{"compound": "rutile (TiO2)", "system": "Fe incorporated on the Ti sublattice, charge +1, spin 3/2, about C2v symmetry, nucleus: Ti with 6 O at 1.92 to 2.02 Å, 2.94 Å from the atom with the most spin, mean of 2 alike", "method": "hybrid DFT (HSE06)", "remark": "not checked against measurements; this charge is never the stable one; the ground state is unsure", "quadrupole coupling eQVzz/h of ⁴⁷Ti [MHz]": -20.8, "field-gradient asymmetry η": 0.67}